Computed values

| Compound | Case | Theory | Remark | E_def,surf [eV] | Adsorbate distortion energy [eV] | Interaction energy (E_int) of the distorted fragments, adsorbate and surface [eV] | Nonlocal dispersion contribution to the adsorption energy [eV] | Change in zero-point vibrational energy on adsorption [eV] | Highest normal-mode wavenumber of the adsorbate in the harmonic approximation [cm⁻¹] |
|---|---|---|---|---|---|---|---|---|---|
| HCOOH on hydroxylated bixbyite Y2O3(111) with 3.1 bridging OH per nm² | molecularly adsorbed at 0.52 per nm² | r²SCAN+rVV10 | at best metastable, as a reacted form is lower in r2SCAN+rVV10 | 0.94 | 2.57 | -5.05 | -0.24 | 0.04 | 3806 |